DFT results

rhombohedral Ir₂Cu₃ (space group R3̄m)
functional: LDA
remark: doubtful: it includes the strain energy of another functional's geometry
ΔEf: 0.10 eV/atom

monoclinic NbW₂S₃Te₃ (space group Cm), ultrathin sheet, 2-layer
functional: HSE06
calculated band gap: 0.00 eV